Simulation summary

crystal, space group, system, method, remark, result
CaAl3Ge, P1, -, HSE06 hybrid DFT, doubtful, formation energy -0.24 eV/atom
rhodochrosite (MnCO3), R-3c, "neutral Mn vacancy, 40-atom cell", GGA-PBEsol, -, net spin moment of the cell 3 μB; largest spin moment on one atom 4.107 μB
rhombohedral Au3AgSn3(0001) slab, "R-3, no. 148", slab thickness = 11.5 Å, HISS, -, work function 4.47 eV
Sr2ZnO2I2, -, "point defect S_O in a sheet, sublattice concentration 1/8", HSEsol, -, electron affinity 3.24 eV